Calculated properties

Calculations on the second intermediate in the aqueous cleavage of the Ge-Si bond of Ge(OH)2-Si on an edge of a ten-atom cage cut from silicon and capped with H, as on a (100) face, with Si elsewhere (a cluster model of SiGe) by HF2⁻ (3 further explicit waters, etchant at 1 mol/L, associative path; at this point: with the bond broken and a new group on the center) with ωB97M-V/SMD//B3LYP-D4 yield a central Ge atomic charge (IAO) of 1.37 e, a net atomic charge of the leaving Si from IAO population analysis of -0.42 e and a Wiberg bond index of the newly formed Ge–F bond of 0.60.
Calculations on the third transition state in the aqueous cleavage of the Ge-O bond of Ge(OGeH3)2(OH)-OGeH3 (a cluster model of GeO2) by H2O2 (keeping its O-O bond) (3 further explicit waters, etchant at 1 mol/L, associative path; at this point: Ge-O breaks) with ωB97M-V/SMD//B3LYP-D4 yield a central Ge atomic charge (IAO) of 1.75 e and a net atomic charge of the leaving O from IAO population analysis of -0.89 e.
Calculations on the second transition state in the aqueous cleavage of the Ge-Ge bond of Ge(OGeH3)2(GeH3)-GeH3 (a cluster model of germanium under its native oxide) by HF2⁻ (3 further explicit waters, etchant at 1 mol/L, direct path with no adduct; at this point: Ge-F forms and H transfer) with ωB97M-V/SMD//B3LYP-D4 yield a central Ge atomic charge (IAO) of 1.35 e, a net atomic charge of the leaving Ge from IAO population analysis of -0.40 e and a Wiberg index of the developing Ge···F bond of 0.14.
With ωB97M-V/SMD//B3LYP-D4, we obtain for the second saddle point on the path by which water, aided by NH3, cleaves the Ge–Si bond of the SiGe model compound GeH3-SiH3 in aqueous solution (3 further explicit waters, etchant at 1 mol/L, direct path with no adduct; at this point: H transfer) a central Ge atomic charge (IAO) of 0.79 e and a net atomic charge of the leaving Si from IAO population analysis of -0.01 e.
Calculations on the second transition state in the aqueous cleavage of the Ge-Si bond of GeH(SiH3)2-SiH3 (a cluster model of SiGe) by OH⁻ with N(CH3)4⁺ (3 further explicit waters, etchant at 1 mol/L, its parts already together, direct path with no adduct; at this point: H transfer) with ωB97M-V/SMD//B3LYP-D4 yield a central Ge atomic charge (IAO) of 0.46 e and a net atomic charge of the leaving Si from IAO population analysis of 0.03 e.
With ωB97M-V/SMD//B3LYP-D4, we obtain for the third transition state in the aqueous cleavage of the Ge-Ge bond of Ge(OH)2F-GeH3 (a cluster model of germanium) by water (3 further explicit waters, in pure water, associative path; at this point: H transfer) a central Ge atomic charge (IAO) of 1.85 e and a net atomic charge of the leaving Ge from IAO population analysis of -0.20 e.
Calculations on the fourth transition state in the aqueous oxidation of the Ge-Si bond of Ge(OH)3-SiH3 (a cluster model of SiGe) by H2O2 with F⁻ (3 further explicit waters, etchant at 1 mol/L, its parts already together, multistep oxidation; at this point: Si-F breaks) with ωB97M-V/SMD//B3LYP-D4 yield a central Ge atomic charge (IAO) of 0.85 e and a net atomic charge of the leaving Si from IAO population analysis of 1.01 e.
With ωB97M-V/SMD//B3LYP-D4, we obtain for the second intermediate in the aqueous cleavage of the Ge-Ge bond of Ge(GeH3)(OH)F-GeH3 (a cluster model of germanium) by HF (3 further explicit waters, etchant at 1 mol/L, associative path; at this point: with the bond broken and a new group on the center) a central Ge atomic charge (IAO) of 1.44 e and a net atomic charge of the leaving Ge from IAO population analysis of -0.32 e.